[r2SCAN+rVV10] La5C2I9 (P-1): m*_DOS (electrons) = 3.0 m_0, effective DOS Nc (T = 300 K) = 1.3e+20 cm⁻³, energy separation to the next conduction band = 0.01 eV, hole effective mass = 3.6 m_0, density of states effective mass of holes = 5.4 m_0, NV (300 K) = 3.2e+20 cm⁻³
[DFT-r2SCAN] HfNb2Zn6 (R-3m): ħω_p (intraband, unscreened) = 2.91 eV, lowest principal unscreened plasma frequency = 2.27 eV, ħω of the lowest plasmon = 16.41 eV, solar absorptance at zero transmittance = 47 %, visible light transmittance of a 10 nm film = 23 %, width of the hyperbolic region = 0.00 eV
[r2SCAN+rVV10] Ag2PoAt (P-1): Fermi-level DOS including spin-orbit effects = 0.03 per eV per atom
[DFT-r2SCAN] Na4Sc3PuS8 (R-3m): mh (∥ ab) = 12 m_0
[DFT-HSE06] LiTlPaTe3 (P21/m): calculated VBM–CBM gap = 1.95 eV
[r2SCAN shifted to the HSE06 gap] Y(SeO3)F (P-1): direct absorption edge (α = 1 μm⁻¹) = 5.77 eV, calculated onset–gap separation (E_onset − E_gap) = 0.07 eV, direct absorption edge (α = 10 μm⁻¹) = 6.22 eV, α at 589 nm (direct transitions only) = 0.00 per μm, η_max of an ideal 0.5 μm thick solar cell (direct transitions only) = 0.0 %
[DFT-r2SCAN] Ag6Cu6Sb4SeS12 (I-43m): shortest Cu–S distance = 2.30 angstrom, shortest Ag–S distance = 2.46 angstrom, shortest Sb–S distance = 2.47 angstrom, shortest Ag–Se distance = 2.58 angstrom
[DFT-r2SCAN] Zr3Si (Pnma): shortest Zr–Si distance = 2.74 angstrom
[r2SCAN+rVV10 shifted to the HSE06 gap] C8H14N4OS (P-1): static index of refraction (electronic only) = 1.74, optical dielectric constant = 3.01, refractive index at 589 nm = 1.78, optical birefringence (λ → ∞) = 0.343, 589 nm birefringence = 0.400, Abbe number (νd) = 23
[r2SCAN+rVV10] cesium hexachlorotantalate(V) (C2/c): mean atoms-in-molecules (AIM) charge on Cs = 0.89 e, mean atoms-in-molecules (AIM) charge on Ta = 2.62 e, mean atoms-in-molecules (AIM) charge on Cl = -0.59 e
[DFT-r2SCAN] NdNiGe2 (Cmcm): heat of formation = -0.79 eV per atom
[DFT-HSE06] MgGaF5 (C2221): calculated smallest direct band-gap energy Eg,dir = 8.44 eV, calculated band gap in the presence of spin-orbit coupling = 8.33 eV
[r2SCAN+U] BaCu(SeO3)2 (P21/c): shortest Se–O distance = 1.67 angstrom, shortest Cu–O distance = 1.93 angstrom, shortest Ba–O distance = 2.79 angstrom
[r2SCAN+rVV10] Bi2Se2IBr (P3m1): energy offset between the first and second valence bands = 0.17 eV
[r2SCAN+rVV10] Cs2BaPbSb2 (Pmc21): shortest Pb–Sb distance = 2.96 angstrom, shortest Ba–Sb distance = 3.42 angstrom, shortest Cs–Pb distance = 3.79 angstrom, shortest Cs–Sb distance = 3.81 angstrom
[r2SCAN+U] Sr6Co4O13 (C2/m): mean atomic volume = 13.1 Å^3/atom